First-principles data

Task: estimate the r2SCAN result for the (100) surface of Tm2SnTe in No. 141.
Answer: surface energy 0.61 J/m2

Q: What does PBEsol give for the (112) surface of HfPtSi in Pnma?
A: The surface energy is 2.17 J/m2.

Q: What does r2SCAN give for the (102) surface of AgMg2GaSe4 in I-42m?
A: The surface energy is 0.47 J/m2.

Task: estimate the r2SCAN result for the (031) surface of PaSbO5 in No. 64.
Answer: surface energy 1.19 J/m2

Task: estimate the r2SCAN result for the (10-10) surface of LaMgPd in P-62m.
Answer: surface energy 0.97 J/m2

Task: estimate the r2SCAN result for the (110) surface of zinc monoxide in No. 216.
Answer: surface energy 1.15 J/m2

Task: estimate the r2SCAN result for the (010) surface of Tl8HfTi7W8O40F8 in No. 8.
Answer: surface energy 0.63 J/m2

Q: What does r2SCAN give for the (310) surface of cubic antiperovskite Mg3SbN?
A: The surface energy is 1.09 J/m2.

Task: estimate the r2SCAN result for the (111) surface of V6IrSi in No. 210.
Answer: surface energy 3.10 J/m2

Task: estimate the r²SCAN+rVV10 result for the (10-12) surface of Sc4AsTe3 in P63/mmc.
Answer: surface energy 1.01 J/m2

Task: estimate the r2SCAN result for the (101) surface of InGaBi2 in I-42d.
Answer: surface energy 0.44 J/m2

Task: estimate the PBEsol result for the (011) surface of Sn7WO16 in No. 71.
Answer: surface energy 0.91 J/m2

Q: What does r²SCAN+rVV10 give for the (100) surface of GeSi7 in No. 215 (another cut) (remark: may be polar)?
A: The surface energy is 1.54 J/m2.

Q: What does r2SCAN give for the (100) surface of La3Ge5 in Fdd2?
A: The surface energy is 0.87 J/m2.

Task: estimate the PBEsol result for the (111) surface of Fe3AlSi2 in No. 123 (no spin).
Answer: surface energy 2.80 J/m2

Task: estimate the r2SCAN result for the (110) surface of ScZr2Co in No. 62 (no spin).
Answer: surface energy 1.74 J/m2